1. HfTaGaC [#164]: PBEsol ΔH$_{f}$ -0.70 eV/atom
2. Mg$_{2}$ZnS$_{2}$Se [#36], Bi$_{\mathrm{Zn}}$, 1 in 8: HSE06 substitution energy 3.20 eV
3. MgTi$_{4}$N$_{5}$ [#71], (001) surface, 22.4 Å film: r²SCAN density of states within about 0.2 eV of the Fermi energy 0.370 states/eV per atom
4. B$_{4}$CO$_{4}$ [#82], (110) surface, 16.1 Å film: r²SCAN VBM depth below vacuum 7.22 eV